HSE06 hybrid DFT predicts that AgCd2AlSe4 [P1] (P1 order with 58% unlike pairs) has a volume per atom of 26.9 Å^3/atom.
r2SCAN meta-GGA predicts that Pt3Cu4 [R3m, no. 160] (ε_biax = +2% in the (0001) plane) has a volume per atom of 13.7 Å^3/atom.
r2SCAN meta-GGA predicts that Ni3Te4 [R-3m, no. 166] has a volume per atom of 20.6 Å^3/atom.
DFT (PBEsol) predicts that Ni5GaP [P4/mmm, no. 123] (ε_biax = +0.8% in the (100) plane) has a volume per atom of 11.3 Å^3/atom.